cubic platinum (No. 225), one chlorine atom captured by a single vacancy, chlorine with 9 Pt in its first coordination shell
functional: r2SCAN+rVV10 on rescaled r2SCAN geometries
remark: not checked against measurements; run without spin, though r2SCAN would give the crystal moments; the small cell strains the interstitial, raising its energy
binding energy Eb between the vacancy and the Cl interstitial (zero-point vibrations omitted, positive if binding is favourable): 3.48 eV
Eb(Cl–vacancy) for interstitial Cl (positive = bound, incl. r²SCAN ZPE): 3.52 eV

cubic Mo3Al (No. 223), chlorine trapped by the molybdenum vacancy, Cl adjacent to 3 Al and 6 Mo
functional: r²SCAN
remark: not checked against measurements
binding energy Eb between the vacancy and the Cl interstitial (zero-point vibrations omitted, positive if binding is favourable): 5.89 eV
binding energy Eb between the vacancy and the Cl interstitial (zero-point vibrations included, positive if binding is favourable): 5.91 eV